First-principles data

Co5Al (No. 189); PBEsol; B_0 213 GPa
KCoO2 (No. 166); PET-MAD-S 1.6+D3(BJ) (machine-learned potential); B_0 146 GPa
Au4NiGa (No. 65); PBEsol; B_0 167 GPa
MnFe3 (No. 194); MEAM (force field); B_0 160 GPa
ScNiZnAl (F-43m); r2SCAN; B_0 120 GPa
CdAlAsTe (No. 160); SevenNet-l3i5 (machine-learned potential); B_0 47 GPa
Ca2Ir2In (No. 71); PET-OMAD-S (machine-learned potential); B_0 88 GPa
RhSn2 (No. 225); r2SCAN; B_0 114 GPa
AlAg2Cu5 (C2/m); PET-OMat-S (machine-learned potential); B_0 120 GPa
CoCuAs (No. 216); r2SCAN; B_0 151 GPa
HfV5 (No. 10), same cell size and shape as TiV5; MACE-MPA-0 (machine-learned potential); B_0 159 GPa
Cu2Mn2TeO6 (C2/m); PET-OMat-S (machine-learned potential) (remark: not the ground state); B_0 78 GPa
VMnIrNi (Pmmm); LDA; B_0 282 GPa
Mg5TeSe4 (No. 71); PBEsol; B_0 61 GPa
cubic ReO3; PBEsol; B_0 259 GPa [measured: bulk modulus 200 GPa (isothermal, linear PV fit)]
AuSn (R-3m); PET-MAD-S 1.6 (machine-learned potential); B_0 66 GPa
HgAsSb (No. 156); r2SCAN (remark: doubtful: it relaxed to a cell whose proportions differ from the given one's by over 8%); B_0 21 GPa
CdMg2ZnS4 (No. 156); PBEsol; B_0 63 GPa
PbO (No. 225); N12; B_0 97 GPa [measured: PbO (phase not stated): bulk modulus 23.1 GPa]
Cu2MnSiSSe3 (No. 8), same cell size and shape as Cu2CdSiSSe3; PET-OMat-S (machine-learned potential); B_0 53 GPa
Li4WO5 (No. 79); SevenNet-l3i5 (machine-learned potential); B_0 68 GPa
HfSeS4 (No. 10); PET-OMAD-S+D3(BJ) (machine-learned potential); B_0 46 GPa
CuSn2 (Fm-3m), on the lattice of IrSn2; HSE06; B_0 86 GPa
cubic RbCdCl3 (Pm-3m); PBEsol; B_0 36 GPa
Ti3C2O (C2/m); PBEsol; B_0 253 GPa
IrNi2Si4 (No. 166); r2SCAN; B_0 177 GPa
Ba2SBr2 (No. 166); LDA; B_0 35 GPa
Zr2I5Br (Amm2); r²SCAN+D3(BJ); B_0 12 GPa
GaAl5P5N (No. 156); PET-OMat-S (machine-learned potential); B_0 87 GPa
Co5RuAl6 (No. 65); PBEsol; B_0 198 GPa
BiSb3P4Te4 (No. 1); LDA; B_0 23 GPa
CsMg3CdP3 (No. 25); PET-OMat-S (machine-learned potential); B_0 28 GPa